First-principles data

formula  case  theory  remark  energy barrier for the surface reaction from the adsorbed initial state [eV]
the reaction chain-C6* → CCCC* + C2* on Al-terminated γ-TiAl(110)  chain-C6: a chain of bare carbon atoms  rev-vdW-DF2  this method missed its lab check  1.02